Simulation summary

r²SCAN predicts that orthorhombic perovskite gadolinium orthogallate has a rms displacement at 298 K (Gd, a) of 0.064 Å, a rms displacement at 298 K (Gd, b) of 0.066 Å, a rms displacement at 298 K (Gd, c) of 0.067 Å, a rms displacement at 298 K (Ga, a) of 0.061 Å, a rms displacement at 298 K (Ga, b) of 0.058 Å and a rms displacement at 298 K (Ga, c) of 0.060 Å.
HSE06 with spin–orbit coupling gives electrons in Y2Se3 (Fddd) a Seebeck coefficient at 600 K (doping 1e+18 per cm³) of -583 μV/K, a Seebeck coefficient at 600 K (doping 1e+19 per cm³) of -386 μV/K, a Seebeck coefficient at 600 K (doping 1e+20 per cm³) of -198 μV/K and a Seebeck coefficient at 600 K (doping 1e+21 per cm³) of -56 μV/K.